Task: estimate the r²SCAN-D4/SMD//B3LYP-D4 result for the combined attack of HF and H₃O⁺ on a GeCl₃-OGeH₃ cluster representing GeO₂ with Ge–O bond rupture in aqueous medium (with 3 extra water molecules treated explicitly, 1 mol L⁻¹ preassembled etchant, via an associative pathway) (remark: this method missed its lab check).
Answer: Gibbs free energy of activation ΔG‡ at 25 °C for the greatest climb from the reactants or any previously reached minimum 47.2 kJ mol⁻¹ and log10 of the per-bond transition state theory rate in s⁻¹ at 25 °C with 1 M preformed etchant complex 4.5

Q: What does ωB97M-V/SMD//B3LYP-D4 give for the aqueous cleavage of the Sb-O bond of Sb(OH)2-OSb(OH)2 (a cluster model of the native oxide of a III-V compound of Sb) by F⁻ (3 further explicit waters, etchant at 1 mol/L, an alternative to the lowest path found, associative path) (remark: this method missed its lab check; rough, as a constrained structure stands in for a saddle)?
A: The Gibbs free energy of activation ΔG‡ at 25 °C for the greatest climb from the reactants or any previously reached minimum is 70.9 kJ mol⁻¹.